Calculations on a defect pair of a hydrogen interstitial and an yttrium substitutional on aluminum in corundum (Al2O3) (charge 0, spin 1/2, about C1 symmetry, nucleus: O with 3 Al at 1.87 to 1.94 Å, 1 H at 2.03 Å and 1 Y at 2.29 Å, 2.03 Å from the atom with the most spin) with hybrid DFT (HSE06) (remark: this charge is never the stable one) yield a smallest-magnitude principal value of the ¹⁷O hyperfine tensor of -35.1 MHz, a ¹⁷O principal hyperfine coupling constant (middle by magnitude) of -35.2 MHz, a ¹⁷O HFC principal value A_ii (greatest in magnitude) of -70.9 MHz and a core correction A_1c to the ¹⁷O Fermi-contact hyperfine coupling of 9.04 MHz.
With hybrid DFT (HSE06), we obtain for N on O's site next to Sn on Hf's site in monoclinic HfO2 (space group P21/c) (charge +2, spin 1/2, on the O site with 3 Hf at a mean 2.08 Å, about C1 symmetry, nucleus: O with 1 N at 1.39 Å and 3 Hf at 2.25 to 2.28 Å, 1.39 Å from the atom with the most spin) a smallest-magnitude principal value of the ¹⁷O hyperfine tensor of 6.62 MHz, a ¹⁷O principal hyperfine coupling constant (middle by magnitude) of 10.4 MHz, a ¹⁷O HFC principal value A_ii (greatest in magnitude) of -55.2 MHz and a core correction A_1c to the ¹⁷O Fermi-contact hyperfine coupling of 15.2 MHz.